When Co₃FrO₆ (space group C2/m, No. 12) is calculated with r2SCAN with spin–orbit coupling, the magnetic anisotropy constant K is 0.23 MJ/m³ and the magnetocrystalline anisotropy energy is 0.11 meV per magnetic atom.

When Nb₄Ni₄P₄V (space group I4/m, No. 87) is calculated with r2SCAN, the Nb 4d PDOS per atom integrated over occupied states is 4.5, the niobium 4d band centre (filled states only, Fermi level at zero) is -3.19 eV, the V 3d PDOS per atom integrated over occupied states is 3.9, the vanadium 3d band centre (filled states only, Fermi level at zero) is -1.98 eV, the Ni 3d PDOS per atom integrated over occupied states is 8.8 and the nickel 3d band centre (filled states only, Fermi level at zero) is -2.39 eV.

When Al₃CoIr₂Zr₃ (space group P-62m, No. 189) is calculated with r2SCAN, the d ln μ/d ln V of the magnetic moment μ is 5.09 and the K is 166 GPa.

We ran r2SCAN on Hf₂Rh₃Sn (space group P-3m1, No. 164) and found that its σ_abs/V for a small spherical nanoparticle in water at λ = 400–700 nm is 11 μm²/μm³ and its σ_abs/V for a small spherical nanoparticle in water at λ = 700–1350 nm is 8.1 μm²/μm³.

We ran r2SCAN on AuH₄LiRb₂ (space group Fddd, No. 70) and found that its electron band mass is 0.43 m₀.

We ran r2SCAN on AgCuHgS₄Si (space group I-4, No. 82) and found that its second-order elastic constant C11 is 94.7 GPa, its second-order elastic constant C12 is 64.3 GPa, its second-order elastic constant C13 is 61.1 GPa, its second-order elastic constant C33 is 85.1 GPa, its second-order elastic constant C44 is 28.3 GPa and its second-order elastic constant C66 is 32.5 GPa.

When CrFeIr₆ (space group P4/mmm, No. 123) is calculated with r2SCAN with spin–orbit coupling, the m_L(Cr) with spins along the c direction is 0.060 μ_B, the m_L(Fe) with spins along the c direction is 0.092 μ_B, the Cr orbital magnetic moment (spin quantization axis along a) is 0.034 μ_B and the Fe orbital magnetic moment (spin quantization axis along a) is 0.098 μ_B.

When Cs₂F₄O₂Pu (space group C2/m, No. 12) is calculated with r2SCAN+U, the ⟨q_Bader⟩(Cs) is 0.93 e, the ⟨q_Bader⟩(Pu) is 2.85 e, the ⟨q_Bader⟩(O) is -0.83 e and the ⟨q_Bader⟩(F) is -0.76 e.

We ran r2SCAN on HfMnRh₂ (space group Fm-3m, No. 225) and found that its density of states at the Fermi level is 0.26 per eV per atom.

When Ni₉Sc₅Si₇ (space group P-6, No. 174) is calculated with r2SCAN, the unscreened free-carrier plasma energy ħω_p is 1.35 eV, the minimum unscreened plasma energy over polarizations is 1.21 eV, the first (lowest) plasmon energy is 17.94 eV, the solar absorptivity of the opaque material is 45 %, the daylight transmittance of a 10 nm film is 25 % and the hyperbolic bandwidth is 0.00 eV.

We ran r2SCAN+rVV10 on AgBr₆NaSn₂ (space group R3, No. 146) and found that its in-plane electron effective mass m*_ab is 0.98 m₀ and its electron mass parallel to the c-axis is 0.82 m₀.

When Mo₂NiP₄V (space group P-3m1, No. 164) is calculated with r2SCAN, the bulk modulus is 177 GPa.

When CLa₆S₅ (space group C2/m, No. 12) is calculated with r2SCAN, the λ_dip (reflectance) is 530 nm and the reflectivity at the dip wavelength is 13 %.

When Mg₅Ni (space group C2/m, No. 12) is calculated with r2SCAN, the density of states at the Fermi level is 0.32 per eV per atom.

When CoIn₅Y (space group P4/mmm, No. 123) is calculated with r2SCAN, the In 5p PDOS per atom integrated over occupied states is 2.0 and the indium 5p band centre (filled states only, Fermi level at zero) is -3.41 eV.

When Au₂NiO₄Pd (space group C2/m, No. 12) is calculated with r2SCAN+U, the magnitude of m_s(Ni) with SOC is 1.67 μ_B.

When Cl₆PdSr (space group R-3m, No. 166) is calculated with r2SCAN+rVV10 shifted to the HSE06 gap, the n_∞ is 2.48, the high-frequency dielectric constant is 6.16, the index of refraction at 589 nm is 3.24, the Δn (long-wavelength limit) is 0.244, the 589 nm birefringence is 0.466 and the energy at which direct absorption first reaches 1 per micrometre is 2.14 eV.

When RhIrZn2 (space group Cm) is calculated with r2SCAN, the DOS at E_F with SOC is 0.31 per eV per atom and the E_coh with spin-orbit coupling is 3.94 eV per atom.

When Co2IrO6 (space group P42/mnm) is calculated with r2SCAN+U, the mean atomic volume is 9 Å^3/atom.

We ran r2SCAN+U+rVV10 on Br₂Cl₄Cs₂Mo (space group I4/mmm, No. 139) and found that its magnitude of e²qQ/h at the Mo site is 6.94 MHz, its highest NQR transition frequency for Mo is 2.08 MHz, its EFG V_zz (Br) is 27.8 ×10²¹ V/m², its Br-site field-gradient asymmetry parameter is 0.00, its magnitude of e²qQ/h at the Br site is 208 MHz and its highest NQR transition frequency for Br is 104 MHz.

We ran r2SCAN on Sc2MgAl9 (space group P4/mmm) and found that its Re ε_r at 633 nm wavelength is -4.2 and its optical dielectric constant (imaginary part, 633 nm) is 48.

We ran r2SCAN+U on Sr3Mn2IrO9 (space group P-3m1) and found that its Re ε_r at 633 nm wavelength is 2.3 and its optical dielectric constant (imaginary part, 633 nm) is 8.6.

We ran r2SCAN+U on Rb3Cu2CoF9 (space group Cm) and found that its hole mass 27° off [10−1] is 2.1 m₀, its hole effective mass along b is 4.1 m₀ and its hole mass 7° off [101] is 4.4 m₀.

We ran r2SCAN on AlCo₆La₁₂ (space group Im-3, No. 204) and found that its ⟨V_Bader⟩(La) is 28.3 Å3, its ⟨V_Bader⟩(Co) is 22.4 Å3 and its ⟨V_Bader⟩(Al) is 43.4 Å3.

When AlSnSrZn₂ (space group I4mm, No. 107) is calculated with r2SCAN, the EFG V_zz (Sn) is -0.54 ×10²¹ V/m² and the Sn-site field-gradient asymmetry parameter is 0.00.

We ran r2SCAN on B3AsO6 (space group C2/c) and found that its formation energy relative to the convex hull is 92 meV/atom, its atomization energy per atom is 5.98 eV per atom and its volumetric mass density is 3.30 g/cm^3.

When Ca2AuGe2 (space group C2/m) is calculated with r2SCAN, the shortest Ge–Ge distance is 2.51 Å, the minimum gold–germanium bond distance d_min is 2.60 Å and the minimum calcium–germanium bond distance d_min is 3.09 Å.

When IrMnRuTa (space group F-43m, No. 216) is calculated with r2SCAN, the net magnetization is 0.95 T and the spin polarisation at the Fermi level is -20 %.

When CoRh₂Ru (space group P4/mmm, No. 123) is calculated with r2SCAN, the ΔH_f is 0.0 eV per atom.

When Ta3W(PO4)6 (space group R3) is calculated with r2SCAN+U, the bulk modulus is 64 GPa.

We ran r2SCAN on Mn2FePt (space group I-4m2) and found that its Re ε_r at 633 nm wavelength is 8.7 and its optical dielectric constant (imaginary part, 633 nm) is 23.

When HfRh₆V (space group P4/mmm, No. 123) is calculated with r2SCAN, the shear modulus G is 143 GPa, the elastic modulus (E) is 363 GPa, the negative ratio of transverse to axial strain is 0.27, the volumetric mass density is 12.4 g/cm^3, the K is 258 GPa and the Ranganathan–Ostoja-Starzewski anisotropy index is 0.42.